First-principles data

Compound  Case  Functional  Remark  Result
single N-for-O substitution in an amorphous oxide with cation composition In:Ga:Zn = 10:1:1  In–O bond distances of 2.01, 2.12 and 2.14 Å at this oxygen site before the defect is introduced  HSE06  a learned potential made the glass; not checked against measurements, and a related check on crystals missed; a single hole may be bound too weakly; one site in one model  effective correlation energy U 0.19 eV
OH⁻-mediated Ga–N bond scission in the GaN model cluster Ga(OH)2(H2O)-NHGa(OH)2(H2O) in water  hydrolytic pathway, 1 M etchant, 3 added explicit waters  B3LYP-D4/C-PCM  this method missed its lab check; the metal has fewer neighbors than in many solids, so may react far more easily than its film; the metal may hold too few waters; ωB97M-V's barriers on metals are below measured ones; forms with a further bridge, which can be much lower, were left out  Gibbs energy rise at 25 °C (between the two points that set ωB97M-V's barrier) 68.9 kJ/mol
the gas-phase ion-pair formation e⁻ + SbH2(OMe) → SbH(OMe)⁺ + H⁻ + e⁻  -  B2GP-PLYP-D3(BJ)//ωB97X-D3(BJ)  not checked against measurements  thermochemical threshold energy at 0 K 9.77 eV
Mo(110)-(2×1) with 0.5 ML of O in threefold hollow sites  S atom (bonded to H and C, and to 2 Mo of the surface) of intact adsorbed HexSH, adsorption density 0.89 nm⁻²  r2SCAN+rVV10  at best metastable, as a reacted form is lower  bond length S-H 1.35 Å; bond length S-C 1.84 Å; shortest bond length S-Mo (to the surface) 2.43 Å; longest bond length S-Mo (to the surface) 2.51 Å; height above the adsorbate-free surface's top heavy atom 1.0 Å